DFT results

PBE+D3(BJ) predicts that the (100) facet of ordered Ga0.4Al0.6P0.4As0.6 (Imm2) (6.0 Å thin film) (remark: doubtful: it includes the strain energy of another functional's geometry) has a surface energy per unit area of 1.01 J/m².
r2SCAN+rVV10 predicts that the (010) facet of ordered Ta0.5Nb0.5P (Cm) (5.0 Å thin film) (remark: doubtful: it includes the strain energy of another functional's geometry) has a surface energy per unit area of 3.09 J/m².
LAK predicts that the (001) facet of rock-salt cadmium monosulfide (Fm-3m) (8.1 Å thin film) (remark: doubtful: it includes the strain energy of another functional's geometry) has a surface energy per unit area of 0.32 J/m².
LDA predicts that the (11-20) surface of CdZn4Se5 (R3m) (4.0 Å film) (remark: doubtful: it includes the strain energy of another functional's geometry) has a surface energy per unit area of 0.41 J/m².
EAM (force field) gives the (100) surface of CoNiCu (Imm2) (6.1 Å film) a surface energy per unit area of 2.01 J/m².
revPBE predicts that the (111) facet of fluorite-type lutetium dihydride (Fm-3m) (14.5 Å thin film) (remark: doubtful: it includes the strain energy of another functional's geometry) has a surface energy per unit area of 0.74 J/m².
WC predicts that the (11-20) facet of AlInO3 (R3c) (7.7 Å thin film) (remark: doubtful: it includes the strain energy of another functional's geometry) has a surface energy per unit area of 1.49 J/m².
PBE+D3 predicts that the (010) facet of ordered Cd0.25Hg0.25Zn0.5S (Cm) (3.9 Å thin film) (remark: doubtful: it includes the strain energy of another functional's geometry) has a surface energy per unit area of 0.41 J/m².
MACE-MPA-0 (machine-learned potential) gives the (010) facet of IrPt (Pmmn) (7.7 Å thin film) a surface energy per unit area of 2.38 J/m².
PET-OMat-S (machine-learned potential) predicts that the (110) facet of ordered PbS0.5Se0.5 (P4/mmm) (9.0 Å thin film) has a surface energy per unit area of 0.21 J/m².
PBEsol predicts that the (11-20) facet of ordered In0.25Ga0.75As0.5Sb0.5 (P3m1) (8.6 Å thin film) (remark: doubtful: it includes the strain energy of another functional's geometry) has a surface energy per unit area of 0.42 J/m².
PET-OMAD-S+D3(BJ) (machine-learned potential) gives the (11-20) facet of ordered Cd0.5Zn0.5S0.75Te0.25 (P3m1) (10.1 Å thin film) a surface energy per unit area of 0.42 J/m².
BLYP gives the (010) facet of fergusonite yttrium orthotantalate (C2/c) (5.5 Å thin film) (remark: doubtful: it includes the strain energy of another functional's geometry) a surface energy per unit area of 1.08 J/m².
LDA (VWN) predicts that the (001) facet of rock-salt titanium(III) nitride (8.5 Å thin film) (remark: doubtful: it includes the strain energy of another functional's geometry) has a surface energy per unit area of 1.80 J/m².
PBE gives the (100) facet of BiSi2NbO8 (I-4m2) (6.9 Å thin film) a surface energy per unit area of 0.40 J/m².
PET-MAD-S 1.6 (machine-learned potential) predicts that the (001) facet of PdSbTe (P213) (13.3 Å thin film) has a surface energy per unit area of 0.39 J/m².
WC gives the (100) facet of ordered GaAs0.2Sb0.8 (Imm2) (8.7 Å thin film) (remark: doubtful: it includes the strain energy of another functional's geometry) a surface energy per unit area of 0.57 J/m².
PBEsol gives the (100) facet of ordered W0.5Mo0.5Ni2 (C2/m) (11.4 Å thin film) a surface energy per unit area of 2.94 J/m².
PBE predicts that the (100) surface of In2AlSb3 (I-4m2) (4.6 Å film) has a surface energy per unit area of 0.34 J/m².
MACE-MPA-0 (machine-learned potential) gives the (010) facet of ordered Hg0.75Zn0.25Se0.5Te0.5 (Cm) (8.7 Å thin film) a surface energy per unit area of 0.09 J/m².
PET-OMAD-S (machine-learned potential) predicts that the (11-20) facet of CuPt-ordered GaP0.5As0.5 (4.0 Å thin film) has a surface energy per unit area of 0.71 J/m².
PBE gives the (110) surface of NbP (I41md) (7.1 Å film) a surface energy per unit area of 2.18 J/m².
WC predicts that the (110) facet of fcc calcium metal (Fm-3m) (13.5 Å thin film) (remark: doubtful: it includes the strain energy of another functional's geometry) has a surface energy per unit area of 0.59 J/m².
PET-MAD-S 1.6 (machine-learned potential) gives the (111) facet of Zr3Al (Pm-3m) (5.0 Å thin film) a surface energy per unit area of 1.72 J/m².
PBEsol gives the (100) facet of indium monobismuthide (InBi) (P4/nmm) (12.4 Å thin film) (remark: doubtful: it includes the strain energy of another functional's geometry) a surface energy per unit area of 0.53 J/m².
PET-MAD-S 1.6 (machine-learned potential) predicts that the (100) facet of Si3CGe2 (Imm2) (3.6 Å thin film) has a surface energy per unit area of 0.98 J/m².
PBE predicts that the (10-10) facet of RhCo (P63/mmc) (6.9 Å thin film) has a surface energy per unit area of 1.93 J/m².
PBEsol gives the (10-10) facet of TiPdGe (P-62m) (18.9 Å thin film) a surface energy per unit area of 1.83 J/m².
PBEsol predicts that the (11-20) facet of KCaCO3F (P-6m2) (7.6 Å thin film) has a surface energy per unit area of 0.47 J/m².
LDA predicts that the (100) surface of LaGeSn (I-4m2) (6.5 Å film) (remark: doubtful: it includes the strain energy of another functional's geometry) has a surface energy per unit area of 0.92 J/m².
PBEsol gives the (010) surface of MoAg (P21/m) (8.2 Å film) a surface energy per unit area of 2.02 J/m².
r2SCAN predicts that the (110) facet of cubic boron monoarsenide (F-43m) (20.4 Å thin film) has a surface energy per unit area of 1.60 J/m².